First-principles data

orthorhombic lead cadmium tin sulfide Pb$_2$CdSnS$_4$ (Pmm2, #25), neutral Sn$_{\mathrm{Pb}}$ (site 1 of 2), 32-atom cell, from the pure elements by r2SCAN+rVV10+SOC (remark: doubtful: it includes the strain energy of another functional's geometry) → ΔE$_f$ 0.2 eV
trigonal InAl$_5$P$_3$As$_3$ (P3m1, #156), neutral P$_{\mathrm{As}}$ (site 1 of 3), 36-atom cell, from the pure elements by PET-OMat-S (machine-learned potential) → ΔE$_f$ -0.3 eV
cubic yttrium copper oxide YCu$_3$O$_4$ (Pm-3n, #223), neutral V$_{\mathrm{O}}$, 32-atom cell, from the pure elements by HSE06 (remark: doubtful: it includes the strain energy of another functional's geometry) → ΔE$_f$ 1.3 eV
tetragonal barium magnesium platinum silicide BaMg$_2$PtSi (I4mm, #107), neutral Si$_{\mathrm{i}}$, 25-atom cell, from the pure elements by HSE06 (remark: doubtful: it includes the strain energy of another functional's geometry) → ΔE$_f$ 0.8 eV
Ca3Cu2Zn2P4 (P-3m1), neutral Zn-on-Ca antisite (next to 6 Cu and 6 P), 33-atom cell, from the pure elements by PET-MAD-S 1.6 (machine-learned potential) → ΔE$_f$ 3.5 eV
monoclinic yttrium scandium indium nitride Y$_2$Sc$_3$InN$_6$ (P2/m, #10), neutral V$_{\mathrm{N}}$ (next to 1 In, 3 Sc and 2 Y), 24-atom cell, from the pure elements by optB88-vdW (remark: doubtful: it includes the strain energy of another functional's geometry) → ΔE$_f$ 3.1 eV
monoclinic SnGe$_7$Se$_7$Te (Pm, #6), neutral Ge$_{\mathrm{Se}}$ (site 2 of 7), 32-atom cell, from the pure elements by MACE-MPA-0 (machine-learned potential) (remark: doubtful: it includes the strain energy of another functional's geometry) → ΔE$_f$ 1.7 eV
Pb2Sn2S3Te (P-1), neutral S vacancy (next to 2 Pb and 4 Sn), 32-atom cell, from the pure elements by PBEsol → ΔE$_f$ 2.1 eV
cubic AuNiBi intermetallic (F-43m, #216), neutral V$_{\mathrm{Bi}}$, 24-atom cell, from the pure elements by LDA → ΔE$_f$ 3.3 eV
tetragonal SnGeSi$_4$N$_8$ (I-4, #82), neutral Si$_{\mathrm{N}}$ (next to 2 Si), 28-atom cell, from the pure elements by r2SCAN → ΔE$_f$ 7.1 eV
Mg2AuGaSe4 (I-42m), neutral Mg-on-Au antisite, 32-atom cell, from the pure elements by r2SCAN → ΔE$_f$ -1.4 eV
orthorhombic gallium aluminum selenide GaAl$_4$Se$_7$ (Pmn2$_1$, #31), neutral V$_{\mathrm{Al}}$ (site 1 of 2), 24-atom cell, from the pure elements by r2SCAN → ΔE$_f$ 3.1 eV
tetragonal Hf$_4$NbC$_2$N$_3$ (I4mm, #107), neutral V$_{\mathrm{C}}$ (next to 2 Hf and 4 Nb), 50-atom cell, from the pure elements by PBEsol → ΔE$_f$ 0.7 eV
orthorhombic TiW intermetallic (Pmmn, #59), neutral Ti$_{\mathrm{W}}$ (next to 12 Ti and 2 W), 32-atom cell, Ti-rich by PET-OMat-S (machine-learned potential) → ΔE$_f$ 0.3 eV
monoclinic Pt$_{11}$In$_5$ intermetallic (P2/m, #10), neutral V$_{\mathrm{Pt}}$ (site 6 of 7), 32-atom cell, Pt-rich by GAM (remark: doubtful: it includes the strain energy of another functional's geometry) → ΔE$_f$ 1.7 eV
rhombohedral titanium hafnium niobium carbide TiHf$_2$NbC$_4$ (R3m, #160), neutral V$_{\mathrm{C}}$ (next to 6 Hf), 32-atom cell, from the pure elements by r2SCAN+SOC (remark: doubtful: it includes the strain energy of another functional's geometry) → ΔE$_f$ 1.6 eV
tetragonal MgY$_2$Sc intermetallic (P4mm, #99), neutral Mg$_{\mathrm{i}}$, 32-atom cell, from the pure elements by LDA (remark: doubtful: it includes the strain energy of another functional's geometry) → ΔE$_f$ 0.9 eV
tetragonal lanthanum manganese ruthenium phosphide LaMnRuP$_2$ (I-4m2, #119), neutral P$_{\mathrm{i}}$, 25-atom cell, from the pure elements by TM (remark: doubtful: it includes the strain energy of another functional's geometry) → ΔE$_f$ 1.7 eV
TiIn3 (I4/mmm), neutral Ti vacancy, 36-atom cell, Ti-rich by PBEsol → ΔE$_f$ 0.9 eV
SrYPt2P2 (P-3m1), neutral Y vacancy, 24-atom cell, from the pure elements by r2SCAN → ΔE$_f$ 5.5 eV
In5GaSb6 (P1), neutral Ga-on-Sb antisite (site 1 of 3), 36-atom cell, from the pure elements by LDA (remark: doubtful: it includes the strain energy of another functional's geometry) → ΔE$_f$ 1.3 eV
rhombohedral Au$_2$Cu$_3$InSn$_6$ intermetallic (R-3, #148), neutral Au$_{\mathrm{Cu}}$ (next to 1 Au, 1 In and 6 Sn), 24-atom cell, from the pure elements by rev-vdW-DF2 (remark: doubtful: it includes the strain energy of another functional's geometry) → ΔE$_f$ 0.0 eV
Ca6ZrSe8 (Fm-3m), neutral H interstitial, 30-atom cell, from the pure elements by r2SCAN → ΔE$_f$ 1.9 eV
monoclinic titanium tin platinum selenide TiSn$_2$PtSe$_8$ (P2/m, #10), neutral Se$_{\mathrm{Sn}}$ (site 2 of 2), 24-atom cell, from the pure elements by rVV10 → ΔE$_f$ 1.3 eV
tetragonal iron cobalt nickel sulfide FeCoNi$_4$S$_8$ (I-4m2, #119), neutral V$_{\mathrm{S}}$ (next to 1 Co and 3 Ni), 28-atom cell, from the pure elements by MS-B86bl (remark: doubtful: it includes the strain energy of another functional's geometry) → ΔE$_f$ 2.0 eV
trigonal ordered Cd$_{0.5}$Hg$_{0.5}$Te (P3m1, #156), neutral Cd$_{\mathrm{Te}}$ (site 6 of 6), 36-atom cell, from the pure elements by LDA (remark: doubtful: it includes the strain energy of another functional's geometry) → ΔE$_f$ 1.9 eV
Ta2Nb2MoP5 (P-6m2), neutral Mo interstitial, 30-atom cell, from the pure elements by PBEsol → ΔE$_f$ 6.4 eV
TiMo3Te8 (Pmm2), neutral Mo vacancy (site 3 of 3), 24-atom cell, from the pure elements by r2SCAN+rVV10 → ΔE$_f$ 2.0 eV
monoclinic Sn$_3$GeSi$_{10}$ (Cm, #8), neutral H$_{\mathrm{i}}$, 42-atom cell, from the pure elements by HSE06 (remark: doubtful: it includes the strain energy of another functional's geometry) → ΔE$_f$ 1.0 eV
tetragonal NbAgIn$_2$ intermetallic (P4/mmm, #123), neutral V$_{\mathrm{Ag}}$, 32-atom cell, from the pure elements by optB88-vdW (remark: doubtful: it includes the strain energy of another functional's geometry) → ΔE$_f$ 0.5 eV
TiNbMo2Al12 (I4/mmm), neutral Mo vacancy, 32-atom cell, from the pure elements by LDA (remark: doubtful: it includes the strain energy of another functional's geometry) → ΔE$_f$ 1.6 eV
rhombohedral La$_8$Rh$_3$Co intermetallic (R-3m, #166), neutral Co$_{\mathrm{Rh}}$, 24-atom cell, from the pure elements by r2SCAN → ΔE$_f$ 1.9 eV